formula & space group & case & theory & meta-GGA (r2SCAN) adsorption energy for *N [eV] \\
\hline
Ta$_{4}$VGe$_{3}$ (001) surface & #140 & slab: large & DFT (r2SCAN) & -2.59 \\
Hf2Zr2Co2In5 & P2/m & (10-1) surface, slab: large & DFT (r2SCAN) & -1.25 \\